Simulation summary

When a Li_Cu center in a sheet of copper germanate (1/6 substitution) is calculated with HSE06 hybrid DFT (remark: doubtful: it includes the strain energy of another functional's geometry), the substitution energy E_sub is -0.75 eV.
We ran r2SCAN meta-GGA on a (010)-oriented ZrTaW₂C₄ surface (space group P2₁/m) (thickness t = 4.7 Å) and found that its mean distance to the closest neighbouring atom is 2.083 Å, its extent of the slab's atomic coordinates along the surface normal is 3.341 Å and its shortest nearest-neighbor distance is 1.971 Å.
We ran HSE06 hybrid DFT on a neutral W vacancy (site 1 of 2) in TaW4N5 (space group P-6m2) (40-atom cell) and found that its density of states within about 0.4 eV of the Fermi energy is 0.259 states/eV per atom.
We ran DFT (PBEsol) on the (101) surface of LuPb2 (space group I4/mmm) (10.9 Å film) (remark: doubtful) and found that its density of states within about 0.2 eV of the Fermi energy is 0.833 states/eV per atom.
We ran DFT-LDA on a V_Au⁰ center in Zr₄AuN₃ (space group P6₃/mmc) (48-atom simulation cell, with respect to the elemental phases) (remark: doubtful: it includes the strain energy of another functional's geometry) and found that its E_f is 2.21 eV.
We ran r2SCAN meta-GGA on ZrIr2Zn (space group Fm-3m) and found that its lattice parameter a is 6.302 Å, its density is 14.36 g/cc, its mean distance to the closest neighbouring atom is 2.729 Å and its shortest nearest-neighbor distance is 2.729 Å.
We ran HSE06 hybrid DFT on fergusonite lutetium niobate and found that its V/N is 11.9 Å^3/atom.
When a V_O⁰ center (1-fold site) in KFeMo₂O₈ (space group P-3m1) (36-atom supercell) is calculated with vdW-DF2 (remark: doubtful), the total spin magnetic moment of the cell is 13 μ_B and the largest local magnetic moment (spin contribution) is 3.822 μ_B.
We ran HISS on a (100)-oriented V₄NiGa surface (space group Cmmm) (thickness t = 5.9 Å) (remark: doubtful: it includes the strain energy of another functional's geometry) and found that its surface energy per unit area is 2.67 J m-2.
We ran PET-MAD-S 1.6 (machine-learned potential) on a V_Te⁰ center (3-fold site) in Cs₂CaCd₂Te₄ (space group C2/m) (36-atom simulation cell, with respect to the elemental phases) and found that its E_f is 2.60 eV.
We ran HSEsol on a (100)-oriented Nb₄Au surface (space group C2/m) (thickness t = 6.7 Å) and found that its workfunction is 3.46 eV.
When a (10-10)-oriented ordered Zr₀.₅Ti₀.₅Mn₂ surface (space group P-3m1) (thickness t = 4.1 Å) is calculated with LDA+SOC (remark: doubtful: it includes the strain energy of another functional's geometry), the surface energy per unit area is 3.07 J m-2.